Simulation summary

Calculations on Tl4As3Bi (space group P-43m) with PET-OMAD-S (machine-learned potential) yield a lowest optical phonon at the zone centre (negative if imaginary) of 22.97 cm⁻¹.
With BEEF-vdW, we obtain for LaGeNO$_2$ (space group Imma, No. 74) a lowest optical phonon at the zone centre (negative if imaginary) of 69.87 cm⁻¹.
With PET-OMAD-S (machine-learned potential), we obtain for HgGe$_2$Sn$_2$Te$_5$ (space group Imm2, No. 44) a lowest optical phonon at the zone centre (negative if imaginary) of -66.04 cm⁻¹.
Calculations on TlAlF$_4$ (thallium aluminum fluoride) (space group P4/mmm, No. 123) with LDA yield a lowest optical phonon at the zone centre (negative if imaginary) of 22.09 cm⁻¹.
With PET-MAD-S 1.6 (machine-learned potential), we obtain for FrPb$_2$F$_5$ (francium lead fluoride) (space group I4/mmm, No. 139) a lowest optical phonon at the zone centre (negative if imaginary) of 52.13 cm⁻¹.
Calculations on Rh$_2$CoNi intermetallic (space group C2/m, No. 12) with SevenNet-l3i5 (machine-learned potential) yield a lowest optical phonon at the zone centre (negative if imaginary) of 80.28 cm⁻¹.
With EAM (force field), we obtain for TiAl$_2$ intermetallic (space group Cmmm, No. 65) (biaxially strained by -2% in the (100) plane) a lowest optical phonon at the zone centre (negative if imaginary) of 193.7 cm⁻¹.
With PET-OMAD-S (machine-learned potential), we obtain for Ti3Pt3Ge2Pb (space group I-4m2) a lowest optical phonon at the zone centre (negative if imaginary) of 66.54 cm⁻¹.
Calculations on In$_3$Ga$_3$Al$_2$N$_8$ (indium gallium aluminum nitride) (space group R3m, No. 160) with PBEsol yield a lowest optical phonon at the zone centre (negative if imaginary) of 43.74 cm⁻¹, a mean lattice thermal conductivity at 300 K of 50.98 W/(m K), a lattice thermal conductivity across the c axis at 300 K of 63.97 W/(m K), a lattice thermal conductivity along the c axis at 300 K of 25.00 W/(m K) and a mean lattice thermal conductivity at 300 K with a single isotope of each element of 53.03 W/(m K).
Calculations on Na$_2$GeN$_2$ (space group I4/mmm, No. 139) (biaxially strained by +0.75% in the (100) plane) with r2SCAN yield a lowest optical phonon at the zone centre (negative if imaginary) of 102.8 cm⁻¹.
With PBEsol, we obtain for TiNb3C2N2 (space group I4/mmm) a lowest optical phonon at the zone centre (negative if imaginary) of 166.1 cm⁻¹.
With PBEsol, we obtain for Au$_5$Sn intermetallic (space group R32, No. 155) (external pressure of 5 GPa) a lowest optical phonon at the zone centre (negative if imaginary) of 46.72 cm⁻¹.